Calculated properties

## fluorinated wurtzite ZnO(10-10), with 11.9 F per nm², surface Zn atom (bonded to O and 2 F, and to 2 F of the adsorbate; 2.6 Å below the adsorbate-free surface's top heavy atom) beside intact adsorbed MoF6, coverage 0.75 per nm²
PBEsol ΔSCF on r2SCAN+rVV10 geometries results
remark: its lab check passed, but had no case like this; the surface is metastable, as it has a lower form; partly dissociated, with a bond stretched by over 18%; its calibration, in a metal, may not carry over; at best metastable, as a reacted form is lower; a bond of the surface opens
BE(Zn 2p3/2) relative to E_vac of the surface prior to adsorption (single-line experimental calibration): 1028.72 eV